First-principles data

[DFT-PBE] Zr2NiAs2 (P63/mmc, hexagonal): total magnetic moment per atom = 0.00 μB/atom
[DFT-PBE] GeO2 (I-4, tetragonal): total magnetic moment per atom = 0.00 μB/atom
[DFT-r2SCAN] SrRhSn (P4/nmm, tetragonal): total magnetic moment per atom = 0.00 μB/atom
[DFT-PBE] ZrTa6Se2S (P4/nmm, tetragonal): total magnetic moment per atom = 0.00 μB/atom
[DFT-r2SCAN] PbCu2O2(OH)2 (Cc, monoclinic): total magnetic moment per atom = 0.00 μB/atom
[DFT-r2SCAN] TiOI (Pmmn, orthorhombic) (remark: the magnetic order is undecided): total magnetic moment per atom = 0.33 μB/atom
[DFT-r2SCAN] Ca2BeSi2 (Cmcm, orthorhombic): total magnetic moment per atom = 0.00 μB/atom
[r²SCAN+U] CoO2 (R-3m, rhombohedral): total magnetic moment per atom = 0.00 μB/atom
[DFT-PBE] Ni2BeSi (P21): total magnetic moment per atom = 0.00 μB/atom
[DFT-r2SCAN] Na4FeO3 (C2/m, monoclinic): total magnetic moment per atom = 0.00 μB/atom
[r²SCAN+U] Mg2FeMoO6 (R3, rhombohedral): total magnetic moment per atom = 0.40 μB/atom
[DFT-PBE] RbOH (P21/c, monoclinic): total magnetic moment per atom = 0.00 μB/atom
[r²SCAN+U] LiCoNbO4 (P212121) (remark: the magnetic order is undecided): total magnetic moment per atom = 0.00 μB/atom
[DFT-HSE06] CuCN (P63mc, hexagonal): total magnetic moment per atom = 0.00 μB/atom
[DFT-r2SCAN] P2TeO4F6 (Fdd2, orthorhombic): total magnetic moment per atom = 0.00 μB/atom
[DFT-r2SCAN] MgPd3HgIn (P4/nmm, tetragonal): total magnetic moment per atom = 0.00 μB/atom
[r²SCANh] Mg2BN2Br (C2/c): total magnetic moment per atom = 0.00 μB/atom
[r²SCAN+rVV10] Sr2GeTcO6 (Cmmm, orthorhombic): total magnetic moment per atom = 0.00 μB/atom
[DFT-PBE] Co2As (P-62m, hexagonal): total magnetic moment per atom = 0.38 μB/atom
[r²SCAN+U] CdFeMo2O8 (P2, monoclinic): total magnetic moment per atom = 0.00 μB/atom
[r²SCAN+rVV10] pyrite-type MgTe2: total magnetic moment per atom = 0.00 μB/atom
[DFT-PBE] Li3UN3 (Pm-3m, cubic): total magnetic moment per atom = 0.00 μB/atom
[r²SCAN+rVV10] RbCrH4 (C2/m, monoclinic): total magnetic moment per atom = 0.00 μB/atom
[DFT-r2SCAN] Sr3BiMn3N3 (Fmmm, orthorhombic): total magnetic moment per atom = 0.00 μB/atom